r2SCAN meta-GGA gives neutral V_{Ag} in CaAg2Zn2 (No. 139) (25 atoms per supercell) an average outward relaxation of the first-neighbor shell around the defect of -0.266 Å and a maximum host-atom displacement of 0.745 Å.
PET-OMat-S (machine-learned potential) gives a TiRuSi(010) slab (No. 62) (thickness t = 7.9 Å) a γ_surf of 2.39 J/m².
DFT (PBEsol) gives neutral Hf_{Zn} in Hf4Ir3Zn (No. 139) (32 atoms per supercell) a DOS near E_F (about ±0.4 eV) of 0.683 states/eV per atom.
HSE06 hybrid DFT predicts that a SrRhPdP2(100) slab (No. 119) (thickness t = 6.2 Å) has a calculated E_gap of 0.00 eV.
HSE03 predicts that the (100) surface of RuWO5 (Pmma) (3.8 Å film) has a calculated E_gap of 0.00 eV.
r2SCAN+rVV10 gives Mn substituting for Cu (site 2 of 3) in AgCu5 (Cmmm) (1 in 30) a DOS near E_F (about ±0.4 eV) of 0.298 states/eV per atom, a degree of spin polarisation around E_F of -5.23 %, a total spin moment per cell of 4.409 Bohr magnetons and a maximum site-projected spin moment of 4.083 Bohr magnetons.
r2SCAN meta-GGA predicts that Pd_{Rh} in RhSn2 (No. 140) (1 of 8 replaced) has a unit-cell parameter a of 6.444 Å, a unit-cell parameter c of 5.734 Å, a mean distance between the dopant and its 10 nearest neighbours of 2.847 Å and a lattice volume change on a per-atom basis of 0.734 %.
DFT-LDA predicts that V10Ge7 (No. 162) has a DOS near E_F (about ±0.4 eV) of 0.831 states/eV per atom.